First-principles data

formula	symmetry	system	functional	remark	result
Cu2InAlSSe3	P1	-	r²SCAN	-	calculated largest energy gap near the Fermi level 0.802 eV; calculated energy separation between the highest filled and lowest empty states 0.802 eV
ZrBr2I2	P-1	Zr-site Ta, 1 in 6	DD-r2SCANH	doubtful	calculated largest energy gap near the Fermi level 2.409 eV